Simulation summary

- a-Al₀.₆₅Si₀.₃₅O₀.₇₇N₀.₆: r2SCAN+rVV10 (remark: a learned potential made the glass) density 3.025 g/cm³, elastic modulus 176 GPa, average coordination number of the cations 4.26, average distance between bonded atoms 1.801 Å, energy of formation -2.23 eV/atom
- Fe₄₉Co₂₇Ta₁₈B₆ metallic glass: DFT (r2SCAN) (remark: a learned potential made the glass) density 10.28 g/cm³, ⟨CN⟩ 12.5, average distance between bonded atoms 2.607 Å, energy of formation 0.0724 eV/atom
- a-SiO₀.₆₅N₀.₉: r2SCAN+rVV10 (remark: a learned potential made the glass) density 2.834 g/cm³, elastic modulus 182 GPa, average coordination number of the cations 4.02, average distance between bonded atoms 1.701 Å, energy of formation -1.74 eV/atom
- a-Se₅₉As₄₁: r2SCAN+rVV10 (remark: a learned potential made the glass) density 4.465 g/cm³, elastic modulus 15.4 GPa, ⟨CN⟩ 2.42, average distance between bonded atoms 2.428 Å, energy of formation -0.0386 eV/atom
- a-Si₀.₇₂Al₀.₂Y₀.₀₈O₁.₃₅N₀.₃₄: a learned potential density 2.767 g/cm³, number density n 75.83 atoms/nm³, average coordination number of the cations 4.224
- amorphous W59Ir31Pt10: DFT (r2SCAN) (remark: a learned potential made the glass) density 19.72 g/cm³, ⟨CN⟩ 12.2, average distance between bonded atoms 2.813 Å, energy of formation 0.0884 eV/atom
- a-Ge₅₀Sb₁₀Sn₁₀Te₃₀: r2SCAN+rVV10 (remark: a learned potential made the glass) density 5.683 g/cm³, elastic modulus 43.0 GPa, ⟨CN⟩ 3.40, average distance between bonded atoms 2.685 Å, energy of formation 0.0685 eV/atom
- amorphous Zr68La32 oxide: r2SCAN+rVV10 (remark: a learned potential made the glass) density 5.753 g/cm³, elastic modulus 113 GPa, average coordination number of the cations 6.65, average distance between bonded atoms 2.258 Å, energy of formation -3.71 eV/atom
- a-Se₃₅Te₃₅Ge₁₅P₁₅: r2SCAN+rVV10 (remark: a learned potential made the glass) density 4.586 g/cm³, elastic modulus 16.5 GPa, ⟨CN⟩ 2.48, average distance between bonded atoms 2.478 Å, energy of formation -0.00620 eV/atom
- a-Te₄₀As₂₇Se₂₅Si₈: r2SCAN+rVV10 (remark: a learned potential made the glass) density 4.804 g/cm³, elastic modulus 17.4 GPa, ⟨CN⟩ 2.47, average distance between bonded atoms 2.542 Å, energy of formation -0.0192 eV/atom
- a-Si₀.₇₁Y₀.₂₉O₀.₇₄N₀.₇₄: r2SCAN+rVV10 (remark: a learned potential made the glass) density 3.656 g/cm³, elastic modulus 147 GPa, average coordination number of the cations 4.72, average distance between bonded atoms 1.962 Å, energy of formation -2.25 eV/atom
- a-TiO₂-Bi₂O₃-Ta₂O₅ (molar ratio 76.5:14.8:8.6): r2SCAN+rVV10 (remark: a learned potential made the glass) density 5.895 g/cm³, elastic modulus 92.6 GPa, average coordination number of the cations 5.73, average distance between bonded atoms 2.046 Å, energy of formation -2.86 eV/atom
- Zr₅₆P₂₅Ir₁₄Si₅ metallic glass: DFT (r2SCAN) (remark: a learned potential made the glass) density 7.639 g/cm³, energy of formation -0.969 eV/atom
- amorphous Hf75Lu16Al9 oxide: r2SCAN+rVV10 (remark: a learned potential made the glass) density 9.053 g/cm³, elastic modulus 149 GPa, average coordination number of the cations 6.24, average distance between bonded atoms 2.110 Å, energy of formation -3.70 eV/atom
- a-SiO₂-Al₂O₃-ZnO (molar ratio 71.5:21.2:7.3): r2SCAN+rVV10 (remark: a learned potential made the glass) density 2.640 g/cm³, elastic modulus 83.9 GPa, average coordination number of the cations 4.07, average distance between bonded atoms 1.701 Å, energy of formation -2.95 eV/atom
- a-Bi₂O₃-TiO₂-PbO (molar ratio 25:48.8:26.2): r2SCAN+rVV10 (remark: a learned potential made the glass) density 7.059 g/cm³, elastic modulus 56.8 GPa, average coordination number of the cations 5.30, average distance between bonded atoms 2.190 Å, energy of formation -2.22 eV/atom
- Co₇₅B₂₀Cr₅ metallic glass: DFT (r2SCAN) (remark: a learned potential made the glass) density 8.222 g/cm³, ⟨CN⟩ 12.2, average distance between bonded atoms 2.411 Å, energy of formation 0.0580 eV/atom
- a-Hf₀.₇₆Al₀.₂₄O₀.₇₅N₀.₇₅: r2SCAN+rVV10 (remark: a learned potential made the glass) density 8.837 g/cm³, elastic modulus 173 GPa, average coordination number of the cations 5.54, average distance between bonded atoms 2.083 Å, energy of formation -2.58 eV/atom
- Co₅₉B₃₀Fe₁₁ metallic glass: DFT (r2SCAN) (remark: a learned potential made the glass) density 7.936 g/cm³, ⟨CN⟩ 12.0, average distance between bonded atoms 2.360 Å, energy of formation -0.0305 eV/atom
- Fe₆₂B₂₀Mo₁₀W₈ metallic glass: DFT (r2SCAN) (remark: a learned potential made the glass) density 8.987 g/cm³, ⟨CN⟩ 12.2, average distance between bonded atoms 2.532 Å, energy of formation 0.102 eV/atom
- Zr₆₅Al₃₀Cu₅ metallic glass: DFT (r2SCAN) (remark: a learned potential made the glass) density 5.688 g/cm³, ⟨CN⟩ 12.1, average distance between bonded atoms 3.072 Å, energy of formation -0.201 eV/atom
- a-Zr₀.₇La₀.₃O₁.₃₅N₀.₃₄: r2SCAN+rVV10 (remark: a learned potential made the glass) density 5.770 g/cm³, elastic modulus 118 GPa, average coordination number of the cations 6.24, average distance between bonded atoms 2.256 Å, energy of formation -3.26 eV/atom
- amorphous Si49Y30Al21 oxynitride with 18% N: r2SCAN+rVV10 (remark: a learned potential made the glass) density 3.572 g/cm³, elastic modulus 112 GPa, average coordination number of the cations 4.82, average distance between bonded atoms 1.960 Å, energy of formation -2.92 eV/atom
- amorphous Nb50La44Hf6 oxide: r2SCAN+rVV10 (remark: a learned potential made the glass) density 5.775 g/cm³, elastic modulus 84.1 GPa, average coordination number of the cations 6.67, average distance between bonded atoms 2.260 Å, energy of formation -3.36 eV/atom
- amorphous Zr50Bi39Nb11 oxide: r2SCAN+rVV10 (remark: a learned potential made the glass) density 6.735 g/cm³, elastic modulus 87.1 GPa, average coordination number of the cations 5.95, average distance between bonded atoms 2.172 Å, energy of formation -2.75 eV/atom
- a-Ta₂O₅-Al₂O₃-SiO₂ (molar ratio 53.7:31.5:14.8): r2SCAN+rVV10 (remark: a learned potential made the glass) density 5.858 g/cm³, elastic modulus 89.6 GPa, average coordination number of the cations 4.96, average distance between bonded atoms 1.875 Å, energy of formation -3.06 eV/atom
- amorphous Al75La20Si5 oxide: a learned potential density 3.745 g/cm³, number density n 77.14 atoms/nm³, average coordination number of the cations 4.868
- a-Te₅₉Se₃₆As₅: r2SCAN+rVV10 (remark: a learned potential made the glass) density 5.306 g/cm³, elastic modulus 16.3 GPa, ⟨CN⟩ 2.24, average distance between bonded atoms 2.670 Å, energy of formation 0.101 eV/atom
- Mo₇₀Pd₃₀ metallic glass: DFT (r2SCAN) (remark: a learned potential made the glass) density 10.41 g/cm³, ⟨CN⟩ 12.5, average distance between bonded atoms 2.831 Å, energy of formation 0.227 eV/atom
- a-TiO₂-Nb₂O₅ (molar ratio 95.8:4.2): r2SCAN+rVV10 (remark: a learned potential made the glass) density 4.037 g/cm³, elastic modulus 112 GPa, average coordination number of the cations 5.64, average distance between bonded atoms 1.941 Å, energy of formation -3.25 eV/atom
- amorphous Co37Fe31B20Ta12: DFT (r2SCAN) (remark: a learned potential made the glass) density 9.626 g/cm³, ⟨CN⟩ 12.1, average distance between bonded atoms 2.496 Å, energy of formation -0.0231 eV/atom
- Fe₆₄B₂₂Nb₈Cr₆ metallic glass: DFT (r2SCAN) (remark: a learned potential made the glass) density 7.339 g/cm³, ⟨CN⟩ 12.0, average distance between bonded atoms 2.500 Å, energy of formation 0.0467 eV/atom